{"compound": "silicon-doped tetragonal-phase HfO2 (P42/nmc), doping level 6.25% of cation sites", "system": "in-plane lattice fixed to the polar phase's (001) plane at +1% biaxial strain, most stable orientation of this phase, one Hf30Si2O64 special quasirandom structure", "method": "r2SCAN meta-GGA", "remark": "not checked against measurements; the tetragonal cell is distorted, and is tetragonal only on average", "average high-frequency dielectric constant ε∞": 4.54}
{"compound": "HfO2 in the tetragonal P42/nmc phase with 3.12% lanthanum and 3.12% tantalum substitution on the cation sublattice", "system": "0 GPa, Hf30LaTaO64 quasirandom supercell, single configuration", "method": "DFT-LDA", "remark": "not checked against measurements; the tetragonal cell is distorted, and is tetragonal only on average", "average high-frequency dielectric constant ε∞": 5.22}
{"compound": "tetragonal (P42/nmc) phase of Hf0.5Zr0.5O2 doped with Yb on 6.25% of cation sites, with 1.56% of the O sites vacant for charge compensation", "system": "0 GPa, Hf15Zr15Yb2O63 quasirandom supercell, single configuration", "method": "HSE06 hybrid DFT", "remark": "not checked against measurements", "average high-frequency dielectric constant ε∞": 4.55}
{"compound": "t-phase (P42/nmc) Hf0.5Zr0.5O2 with Al and Ge dopants on 12.5% and 6.25% of the cation sites and compensating vacancies on 3.12% of the O sublattice", "system": "0 GPa, Hf13Zr13Al4Ge2O62 quasirandom supercell, single configuration", "method": "HSE06 hybrid DFT", "remark": "not checked against measurements; the tetragonal cell is distorted, and is tetragonal only on average", "average high-frequency dielectric constant ε∞": 4.30}